Computed values

Within r²SCAN, orthorhombic EuPtSn in Pnma, orthorhombic is found to have a bulk modulus of 88 GPa.

Within r²SCAN+rVV10, MnAs2Te4 in C2/m is found to have a bulk modulus of 29 GPa.

Within r²SCAN, monoclinic La2CuPN in P21/m, monoclinic is found to have a bulk modulus of 98 GPa.

Within r²SCAN, tetragonal VFeZn2 in I4/mmm, tetragonal is found to have a bulk modulus of 116 GPa.

Within r²SCAN, tetragonal ordered Mg0.75Zn0.25Pt in I4/mmm, tetragonal is found to have a bulk modulus of 151 GPa.

tetragonal WPd6Al in P4/mmm, tetragonal was studied in r²SCAN, where its bulk modulus equals 207 GPa.

tetragonal ScCr2Ga4 in I4/mmm, tetragonal was studied in r²SCAN, where its bulk modulus equals 90 GPa.

hexagonal LaYPd4Ga2 in P-6m2, hexagonal was studied in r²SCAN, where its bulk modulus equals 103 GPa.

Ca2Pt3AlSi4 in P-4m2 was studied in r²SCAN, where its bulk modulus equals 127 GPa.

tetragonal V2Ru3Zn in P4/mmm, tetragonal was studied in r²SCAN, where its bulk modulus equals 240 GPa.

Within r²SCAN+rVV10, monoclinic copper(II) chloroaluminate in P21/c, monoclinic is found to have a bulk modulus of 11 GPa.

Within r²SCAN, monoclinic Ba2Pt6GaSn in C2/m, monoclinic is found to have a bulk modulus of 96 GPa.

tetragonal HfTi8 in I4/mmm, tetragonal was studied in r²SCAN, where its bulk modulus equals 110 GPa.

Within r²SCAN, hexagonal Zr6FeP2 in P-62m, hexagonal is found to have a bulk modulus of 125 GPa.

monoclinic LaPt2Sb2 in P21/m, monoclinic was studied in r²SCAN, where its bulk modulus equals 115 GPa.

Within r²SCAN, La3LuBeS7 in P63 is found to have a bulk modulus of 54 GPa.

Within r²SCAN, Li2AuSn in F-43m is found to have a bulk modulus of 65 GPa.

rock-salt lanthanum monophosphide in Fm-3m, cubic was studied in r²SCAN+rVV10, where its bulk modulus equals 78 GPa. As measured, it has a bulk modulus of 67 GPa.

Within r²SCAN+rVV10, monoclinic C22H18O8Zn in C2, monoclinic is found to have a bulk modulus of 13 GPa.

monoclinic Tm5Ru2 in C2/c, monoclinic was studied in r²SCAN, where its bulk modulus equals 70 GPa.

rhombohedral ordered Mg0.5Zn0.5Te in R3m, rhombohedral was studied in r²SCAN+rVV10, where its bulk modulus equals 44 GPa.

Within r²SCAN+rVV10, rhombohedral Bi2Ge3S6 in R3m, rhombohedral is found to have a bulk modulus of 31 GPa.

Within r²SCAN, monoclinic SrLa2TeO7 in P21/c, monoclinic is found to have a bulk modulus of 101 GPa.

HfNb2As in Cmcm was studied in r²SCAN, where its bulk modulus equals 170 GPa.